Simulation summary

We ran r2SCAN meta-GGA on GaAlSn (space group P21/m) and found that its width of hyperbolic range is 0.00 eV and its mean interband ε2 from 800 to 2500 nm is 76.

We ran r2SCAN+rVV10 on C$_6$H$_6$S$_5$ (space group P2$_1$/c, monoclinic) and found that its formation energy is 0.06 eV per atom.

We ran r2SCAN meta-GGA on TaNbFe (space group Ima2) and found that its mean Bader charge (Ta) is 0.49 e, its mean Bader charge (Nb) is 0.61 e and its mean Bader charge (Fe) is -1.10 e.

When Zr$_3$Rh$_2$CuAl$_3$ (space group P$\bar{6}$2m, hexagonal) is calculated with r2SCAN meta-GGA, the mean interband ε2 from 800 to 2500 nm is 36.

When Zn$_5$Ga$_2$ (space group I4/mmm, tetragonal) is calculated with r2SCAN meta-GGA, the width of hyperbolic range is 0.00 eV and the mean interband ε2 from 800 to 2500 nm is 76.

We ran r2SCAN meta-GGA on KTlIrF$_6$ (space group P$\bar{3}$1c, trigonal) and found that its mean Bader basin volume (K) is 21.6 Å³, its mean Bader basin volume (Tl) is 32.6 Å³, its mean Bader basin volume (Ir) is 12.5 Å³ and its mean Bader basin volume (F) is 16.4 Å³.

When Y2Pd3Ga5 (space group Cmc21) is calculated with r2SCAN meta-GGA, the formation energy is -0.79 eV per atom.

When SrZn$_2$In$_5$ (space group Immm, orthorhombic) is calculated with r2SCAN meta-GGA, the mean Bader basin volume (Sr) is 22.5 Å³, the mean Bader basin volume (Zn) is 20.7 Å³ and the mean Bader basin volume (In) is 27.2 Å³.

When monoclinic Nd2Rb2S6U (space group C2/m, no. 12) is calculated with r2SCAN+rVV10 shifted to the HSE06 gap, the refractive index at long wavelengths is 2.05, the electronic permittivity is 4.19, the refractive index at 589 nm is 2.12, the birefringence at long wavelengths is 0.154, the birefringence at 589 nm is 0.186 and the onset of direct absorption at 1 per μm is 3.37 eV.

We ran r2SCAN meta-GGA on Y2Pd3ZnAl4 (space group P-4m2) and found that its formation energy is -0.79 eV per atom.

We ran r2SCAN meta-GGA on SrY$_2$Zn$_3$ (space group P4/mmm, tetragonal) and found that its mean Bader basin volume (Sr) is 21.3 Å³, its mean Bader basin volume (Y) is 17.9 Å³ and its mean Bader basin volume (Zn) is 30.1 Å³.

We ran r2SCAN meta-GGA on MnPd$_9$Zn$_2$ (space group P4/mmm, tetragonal) and found that its electrons per atom (filled shells, Mn 3d) is 5.4, its band centre from the Fermi level (filled shells, Mn 3d) is -2.94 eV, its electrons per atom (filled shells, Pd 4d) is 9.4, its band centre from the Fermi level (filled shells, Pd 4d) is -2.65 eV, its electrons per atom (filled shells, Zn 3d) is 10 and its band centre from the Fermi level (filled shells, Zn 3d) is -6.98 eV.